r²SCAN+rVV10 predicts that C12H16Br2MnN8 (C2/c) has a net magnetization of 0.13 μB/atom.

r²SCAN gives Mn3CoAs2 (P-4m2) a net magnetization of 0.00 μB/atom.

r²SCAN gives Ag6VF12 (R-3) a net magnetization of 0.00 μB/atom.

r²SCAN+rVV10 gives B2 thorium monoantimonide a net magnetization of 0.34 μB/atom.

r²SCAN predicts that ordered Sc4.5Al1.5N (P-3m1) has a net magnetization of 0.13 μB/atom.

r²SCAN predicts that Zr6VRh5 (Immm) has a net magnetization of 0.20 μB/atom.

r²SCAN+U+rVV10 gives CuH10As4O16 (P-1) a net magnetization of 0.00 μB/atom.

r²SCAN+U predicts that MnF4 (manganese tetrafluoride) (I4_1/a) has a net magnetization of 0.00 μB/atom.

r²SCAN+U gives Co7O2(AsO6)(AsO4) (Imma) a net magnetization of 0.00 μB/atom.

r²SCAN+U predicts that Mn(PO4)F (P2_1/c) has a net magnetization of 0.43 μB/atom.

r²SCAN gives Ta4CrMn (P4/mmm) a net magnetization of 0.04 μB/atom.

r²SCAN predicts that V2Fe3Zn (P4/mmm) has a net magnetization of 0.00 μB/atom.